* cubic intermetallic TaAlPt4 in F-43m, cubic: MACE-MPA-0 (machine-learned potential) (remark: without LO-TO splitting) highest optical phonon frequency at Γ 283 cm^-1
* tetragonal intermetallic Zr2MoAu in P4/mmm, tetragonal: PET-MAD-S 1.6 (machine-learned potential) (remark: without LO-TO splitting) highest optical phonon frequency at Γ 222 cm^-1
* hexagonal intermetallic TaRuCo in P6_3/mmc, hexagonal, -3% uniaxial strain along [0001]: DFT-HSE06 (remark: without LO-TO splitting) highest optical phonon frequency at Γ 317 cm^-1
* Cs3TaS2Se2 in Fmm2, -2% biaxial strain in the (001) plane: DFT-PBEsol (remark: without LO-TO splitting) highest optical phonon frequency at Γ 430 cm^-1
* tetragonal ZnCdSe2 (zinc cadmium selenide) in P-4m2, tetragonal: DFT-r2SCAN (remark: without LO-TO splitting) highest optical phonon frequency at Γ 218 cm^-1
* triclinic Y2W2O9 (yttrium tungsten oxide) in P-1, triclinic: DFT-PBEsol (remark: without LO-TO splitting) highest optical phonon frequency at Γ 918 cm^-1
* VAuAl in P63/mmc: DFT-PBEsol (remark: not the ground state; without LO-TO splitting) highest optical phonon frequency at Γ 322 cm^-1
* tetragonal intermetallic Ti3ReNi2 in P4/mmm, tetragonal, +1.5% uniaxial strain along [100]: DFT-PBEsol (remark: without LO-TO splitting) highest optical phonon frequency at Γ 309 cm^-1
* monoclinic As2Se3 (diarsenic triselenide) in C2/m, monoclinic, -1% uniaxial strain along [010]: HSE06+D3(BJ) (remark: without LO-TO splitting) highest optical phonon frequency at Γ 265 cm^-1
* tetragonal K2Ba2BiSb (potassium barium bismuth antimonide) in P-4m2, tetragonal: DFT-HSE06 (remark: without LO-TO splitting) highest optical phonon frequency at Γ 128 cm^-1
* tetragonal CsRbTe (cesium rubidium telluride) in P4/nmm, tetragonal: PBEsol+D3(BJ)-ATM (remark: without LO-TO splitting) highest optical phonon frequency at Γ 93 cm^-1
* tetragonal intermetallic ScZrV2Bi2 in I4mm, tetragonal, on the lattice of ScZrV2Sb2: DFT-PBEsol (remark: without LO-TO splitting) highest optical phonon frequency at Γ 298 cm^-1
* tetragonal LaAsTe in P4/nmm, tetragonal: DFT-HSE06 (remark: without LO-TO splitting) highest optical phonon frequency at Γ 160 cm^-1
* hexagonal InCdSb (indium cadmium antimonide) in P6_3mc, hexagonal: DFT-PBEsol (remark: without LO-TO splitting) highest optical phonon frequency at Γ 123 cm^-1
* tetragonal YLuV2Se8 (yttrium lutetium vanadium selenide) in I-4, tetragonal: PET-MAD-S 1.6 (machine-learned potential) (remark: without LO-TO splitting) highest optical phonon frequency at Γ 344 cm^-1
* cubic intermetallic TiTaMnIr in F-43m, cubic: DFT-r2SCAN (remark: without LO-TO splitting) highest optical phonon frequency at Γ 249 cm^-1
* tetragonal intermetallic TaNbWMo in P4mm, tetragonal: SevenNet-0 (machine-learned potential) (remark: without LO-TO splitting) highest optical phonon frequency at Γ 199 cm^-1
* tetragonal KAg2SbSe4 in I-42m, tetragonal, -0.5% biaxial strain in the (100) plane: MACE-MPA-0 (machine-learned potential) (remark: without LO-TO splitting) highest optical phonon frequency at Γ 214 cm^-1
* Ta2Nb in P4/nmm: DFT-r2SCAN (remark: without LO-TO splitting) highest optical phonon frequency at Γ 201 cm^-1
* cubic intermetallic WAgNi4 in F-43m, cubic: DFT-PBEsol (remark: without LO-TO splitting) highest optical phonon frequency at Γ 433 cm^-1
* rhombohedral FeHfF6 (iron hafnium fluoride) in R-3m, rhombohedral: DFT-r2SCAN (remark: doubtful: the run may have ended in a false, metastable or unconverged electronic or spin state; without LO-TO splitting) highest optical phonon frequency at Γ 677 cm^-1
* tetragonal In2GaAl2P5 (indium gallium aluminum phosphide) in I-4m2, tetragonal: DFT-PBEsol (remark: without LO-TO splitting) highest optical phonon frequency at Γ 434 cm^-1
* tetragonal intermetallic V2Cu3 in I4/mmm, tetragonal: MACE-MPA-0 (machine-learned potential) (remark: without LO-TO splitting) highest optical phonon frequency at Γ 234 cm^-1
* orthorhombic intermetallic Zr5In3 in Cmmm, orthorhombic: DFT-r2SCAN (remark: without LO-TO splitting) highest optical phonon frequency at Γ 197 cm^-1
* trigonal Pb2SnSTe2 in P3m1, trigonal, at 3 GPa: CHGNet 0.3.0 (machine-learned potential) (remark: without LO-TO splitting) highest optical phonon frequency at Γ 133 cm^-1
* cubic Mn6AlGaN2 (manganese aluminum gallium nitride) in Fm-3m, cubic: DFT-PBEsol (remark: without LO-TO splitting) highest optical phonon frequency at Γ 756 cm^-1
* monoclinic ZnN6 (zinc nitride) in P2_1/c, monoclinic, +1.5% biaxial strain in the (100) plane: r²SCAN+D3(BJ) (remark: doubtful: the differences between the cells may be largely numerical noise or rounding; without LO-TO splitting) highest optical phonon frequency at Γ 2279 cm^-1
* orthorhombic intermetallic V4WRu in Cmmm, orthorhombic, -3% biaxial strain in the (001) plane, other dimensions held: PET-MAD-S 1.6 (machine-learned potential) (remark: without LO-TO splitting) highest optical phonon frequency at Γ 349 cm^-1
* rhombohedral LaTlS2 (lanthanum thallium sulfide) in R3m, rhombohedral: DFT-PBEsol (remark: without LO-TO splitting) highest optical phonon frequency at Γ 239 cm^-1
* cubic intermetallic Pd3In in Pm-3m, cubic, +1.6% uniaxial strain along [110]: rev-vdW-DF2 (remark: without LO-TO splitting) highest optical phonon frequency at Γ 198 cm^-1
* SrMgGaGe2 in I-4m2: DFT-HSE06 (remark: without LO-TO splitting) highest optical phonon frequency at Γ 260 cm^-1
* rhombohedral SrReF6 (strontium rhenium fluoride) in R-3, rhombohedral: DFT-HSE06 (remark: without LO-TO splitting) highest optical phonon frequency at Γ 660 cm^-1